Computed values

When a Sb-on-Ge substitution (site 7 of 7) in SnSi6Ge7 in #8 (1 in 21) is calculated with DFT-LDA (remark: doubtful: it includes the strain energy of another functional's geometry), the substitution energy E_sub is 0.88 eV.
We ran DFT (PBEsol) on W2MnB2 in #127 (remark: not the ground state) and found that its DOS near E_F (about ±0.4 eV) is 0.539 states/eV per atom, its spin polarization near E_F is 17.56 % and its maximum local spin moment is 1.748 Bohr magnetons.
When the (110) surface of Ti2TaIr in P4/mmm (4.4 Å film) is calculated with WC (remark: doubtful: it includes the strain energy of another functional's geometry), the γ_surf is 2.26 J/m^2.
We ran r2SCAN meta-GGA on MoW5Al8 in Cmmm and found that its average distance from Mo to its 14 nearest neighbors is 2.881 Å.
When CsCuCdS2 in Cmme is calculated with vdW-DF2, the ΔE_f is -0.91 eV per atom.
When the (101) surface plane of NiFe in #141 (12.5 Å film) is calculated with r2SCAN meta-GGA, the DOS near E_F (about ±0.2 eV) is 0.910 states/eV per atom, the spin polarization near E_F is -68.22 % and the maximum local spin moment is 3.119 Bohr magnetons.
We ran PET-OMat-S (machine-learned potential) on Zn4In4PO9 in #8 (close pair) and found that its defect–defect interaction energy (negative if attractive) is -0.749 eV.
When ZrGa2Al in #119 is calculated with DFT (PBEsol) (remark: without LO-TO splitting), the highest-frequency Γ mode without LO–TO splitting is 277 cm-1.
When Re substituting for Ag in chalcopyrite AgAlS2 in I-42d (1 in 8) is calculated with mBEEF (remark: doubtful: it includes the strain energy of another functional's geometry), the substitution energy E_sub is 5.36 eV.
When a Sn-on-Ge substitution in BaAu2GeTe4 in #23 (1 in 4) is calculated with r2SCAN meta-GGA, the substitution energy E_sub is -0.32 eV.
When a Pd-on-Si substitution in Hf2Si (dihafnium silicide) in #140 (12.5% Pd) is calculated with r2SCAN meta-GGA, the cell length a is 6.553 Å, the c-axis length is 5.207 Å, the average bond length at the dopant site (10 nearest neighbors) is 2.781 Å and the volume change per atom is 0.910 %.
We ran r2SCAN meta-GGA on the (11-20) surface plane of Ir2CoZn in #160 (8.1 Å film) and found that its DOS near E_F (about ±0.2 eV) is 0.727 states/eV per atom, its spin polarization near E_F is -25.66 % and its maximum local spin moment is 2.174 Bohr magnetons.
We ran r2SCAN meta-GGA on GaAl4P4As in #8 and found that its ΔE_f is -0.68 eV per atom.
We ran DFT-LDA on the (0001) surface plane of MgIn2As2 in #194 (8.6 Å film) and found that its DOS near E_F (about ±0.2 eV) is 0.711 states/eV per atom.
We ran DFT-LDA on Sc2TiB6 in #162 and found that its DOS near E_F (about ±0.4 eV) is 0.273 states/eV per atom.
We ran DFT (PBEsol) on Ru2CoCuAl2 in P4/mmm and found that its bulk elastic modulus is 217 GPa.